Q: What does B3LYP-D4/C-PCM give for the third intermediate in the aqueous cleavage of the In-As bond of In(OH)2(H2O)-AsH2 (a cluster model of InAs) by H2SO4 (3 further explicit waters, etchant at 1 mol/L, its parts already together, a path on which the metal first binds the new group; at this point: with the bond whole and a new group other than water on the metal)?
A: The In–As distance to the leaving group is 2.658 Å.

Task: estimate the B3LYP-D4/C-PCM result for the first transition state in the aqueous oxidation of the In-As bond of In(OH)2(H2O)-AsH2 (a cluster model of InAs) by Cl2 (3 further explicit waters, etchant at 1 mol/L, multistep oxidation; at this point: In-Cl forms, As-Cl forms and Cl-Cl breaks).
Answer: In–As distance to the leaving group 2.612 Å, imaginary-mode frequency ν_i (magnitude) 69 cm^-1, indium–chlorine separation along the forming bond 4.809 Å and bond angle between the attacking and departing groups 87 degrees